Simulation summary

r2SCAN+U gives Cu2CrO4 (I41/amd) a mean Bader basin volume V_Bader of Cu of 9.1 Å³, a mean Bader basin volume V_Bader of Cr of 8.2 Å³ and a mean Bader basin volume V_Bader of O of 11.9 Å³.